Calculated properties

Calculations on Ca2Co2BC (Imma, #74) with LDA (remark: doubtful: it includes the strain energy of another functional's geometry) yield an E_f of -0.29 eV per atom.
Calculations on Zr2PbC MAX phase (11-20) (5.1 Å film) with r2SCAN+SOC yield a work function of 3.25 eV.
Calculations on Sc at the Nb position in intermetallic Ta2NbMo5 (I4/mmm, #139) (1 in 4) with PBEsol yield a N(E) within ~0.4 eV of E_F of 0.653 states/eV per atom.
Calculations on AgInTeSe (I212121, #24) with MN15 yield an atomic volume of 30.4 A^3/atom.
Calculations on a (110) thin film of intermetallic ScHf3Pt2 (about 8 Å thick (on the ordered crystal's own axes)) with HSE06 yield a work function of 3.28 eV.
With PBEsol, we obtain for Zr substituting for Ti in TiIrGe (P63/mmc) (1 in 12) an energy of substitution of -0.05 eV.
With PBEsol+SOC, we obtain for intermetallic TaCo2Ni (I-4m2, #119) a N(E) within ~0.2 eV of E_F of 0.846 states/eV per atom, a maximum local spin moment of 0.868 Bohr magnetons and a largest magnitude of the atomic orbital moment μ_L of 0.054 Bohr magnetons.
With SG4, we obtain for intermetallic Hf2Co3Al (10-10) (P63/mmc, #194) (13.0 Å film) a work function of 3.82 eV.
With rVV10, we obtain for Zr3PTe14 (P1) (far pair) (remark: doubtful: the cells may differ in a second way, such as a distortion that only some of them made, so their differences needn't come from the stated change) a pair binding energy (negative = bound) of -0.093 eV.
With r2SCAN, we obtain for intermetallic Ti2Cr (101) (I4/mmm, #139) (5.8 Å film) an avg. NN distance r_NN of 2.410 Å, a geometric slab thickness excluding atomic radii of 4.669 Å and a minimum atomic pair distance r_min of 2.348 Å.
With mBEEF, we obtain for intermetallic Ti6MoWFe4 (I4/mmm, #139) (remark: doubtful: it includes the strain energy of another functional's geometry) an E_f of -0.23 eV per atom.
Calculations on In at the Ag position in intermetallic AgCuAl3 (P-3m1, #164) (1 in 8) with BEEF-vdW yield a N(E) within ~0.4 eV of E_F of 0.325 states/eV per atom.
Calculations on TaSi2C3 (110) (Cmc21, #36) (14.8 Å film) with HSE06 yield a N(E) within ~0.2 eV of E_F of 0.249 states/eV per atom.
With AM05, we obtain for P at the Te position in CaGeTe2 (R-3m, #166) (1 in 14) a calculated largest spacing between adjacent energy levels near the Fermi level of 1.642 eV and a calculated HOMO-LUMO gap of 0.000 eV.
Calculations on intermetallic Au5Cu4Al (P4/mmm, #123) with PBEsol yield a N(E) within ~0.4 eV of E_F of 0.292 states/eV per atom.
With HSE06, we obtain for Ni at the Pt position in intermetallic TaPt (P4/nmm, #129) (1 in 16) a N(E) within ~0.4 eV of E_F of 0.351 states/eV per atom.
With HSE06, we obtain for Cs at the Ba position in barium disilicide (P6/mmm, #191) (4.17% Cs) a N(E) within ~0.4 eV of E_F of 0.435 states/eV per atom.
With PET-MAD-S 1.6 (machine-learned potential), we obtain for intermetallic Hf2MoZn2 (100) (Cmmm, #65) (7.3 Å film) a γ_surf of 2.11 J m-2.
With HSE06, we obtain for the (11-20) surface of MgPbSe2 (R3m) (12.0 Å film) an avg. NN distance r_NN of 2.680 Å, a geometric slab thickness excluding atomic radii of 11.86 Å and a minimum atomic pair distance r_min of 2.527 Å.
Calculations on a neutral Sr vacancy in Sr2CuO2Cl2 (I4/mmm) (35-atom cell) with optPBE-vdW yield a N(E) within ~0.4 eV of E_F of 0.279 states/eV per atom.
Calculations on a sheet of Hf3VS2Se6 (Cm) (2 layers) with r2SCAN+D3(BJ)-ATM yield a magnetic moment of 0.09 Bohr magnetons per atom.
With HSE06, we obtain for Ga at the Si position in BaSr2MgSi2O8 (P-3m1, #164) (1 in 6) a calculated largest spacing between adjacent energy levels near the Fermi level of 5.633 eV, a calculated HOMO-LUMO gap of 0.581 eV, a total spin magnetic moment of the cell of 1 Bohr magnetons and a maximum local spin moment of 0.602 Bohr magnetons.
Calculations on AlGaO2 (Imm2) with AK13 yield a calculated VBM–CBM gap of 3.93 eV.
With HISS, we obtain for the (010) face of Rb2LiVS4 (rubidium lithium vanadium sulfide) (Fddd, #70) (13.0 Å film) a calculated VBM–CBM gap of 2.70 eV.